Simulation summary

- V2N (space group P-31m), dissolved Zn, rich limits set by the pure elements or spontaneous vacancies, ignoring other compounds: RPBE on r2SCAN geometries (remark: the same calculation in r2SCAN missed its lab check; this route is in doubt) equilibrium Ea for V-vacancy-assisted diffusion from the ground-state site, V-rich 4.85 eV, equilibrium activation energy for diffusion by the V vacancy mechanism, relative to its most stable site (N-rich limit) 3.57 eV